{"compound": "Mo", "space_group": "Im-3m", "system": "cleavage through a sheet of As on Mo sites in the (100) plane, 2.52 As per nm² or 1 per 4 primitive cells of the plane, neutral cell, cut between atomic planes 1.58 Å apart, with As on the relaxed surface after cleaving", "method": "DFT-r2SCAN", "remark": "r2SCAN probably overstates the clean faces' magnetism", "WF (of the face with As) [eV]": 3.51}
{"compound": "titanium mononitride", "space_group": "Fm-3m", "system": "(100) cleavage with Fe replacing Ti atoms at the fracture plane, Fe at 2.79 atoms per nm² = 1 per 4 primitive cells of the plane, no net charge, cut between atomic planes spaced 2.12 Å, Ti+N on both sides, relaxed cleaved surface carrying Fe", "method": "DFT-r2SCAN", "WF (of the face with Fe) [eV]": 3.03}
{"compound": "titanium diboride(0001)", "space_group": "P6/mmm", "system": "AlB2-type, 16.1 Å thick slab, relaxed (1×1) surface cell, cleaved between atomic layers 1.61 Å apart, one face Ti-terminated and the other B-terminated", "method": "DFT-r2SCAN", "remark": "r2SCAN probably overstates the clean faces' magnetism", "WF (on the side cut with Ti outermost) [eV]": 3.66, "WF (on the side cut with B outermost) [eV]": 6.26}
{"compound": "Ru-substituted Al(111) with 25% Ru in the first atomic layer", "method": "r2SCAN+rVV10", "remark": "the added element's arrangement is assumed", "WF [eV]": 4.26}
{"compound": "Co", "space_group": "Fm-3m", "system": "(354) surface, unreconstructed, vicinal to (111)", "method": "LDA on rescaled PBEsol geometries", "remark": "not checked against measurements", "WF [eV]": 5.06, "observed": "Co (fcc, Fm-3m): work function 5 eV"}
{"compound": "platinum", "space_group": "Fm-3m", "system": "(11 -1 1)-oriented surface, miscut from (100), without reconstruction", "method": "DFT-PBEsol", "remark": "not checked against measurements", "WF [eV]": 5.77}
{"compound": "rhenium(10-11)", "space_group": "P6_3/mmc", "system": "16.8 Å slab, cut between atomic planes 1.75 Å apart, reconstructed in a cell of 5.24 × 5.51 Å at 105°", "method": "DFT-r2SCAN", "remark": "in r2SCAN the structure is unstable, or nearly so, even before it's strained", "WF [eV]": 5.08, "observed": "Re (hcp, P63/mmc): work function 4.72 eV"}
{"compound": "nickel(501)", "space_group": "Fm-3m", "system": "miscut from (100), without reconstruction", "method": "DFT-PBEsol", "remark": "not checked against measurements", "WF [eV]": 4.83, "observed": "Ni (Fm-3m): work function 5.35 eV"}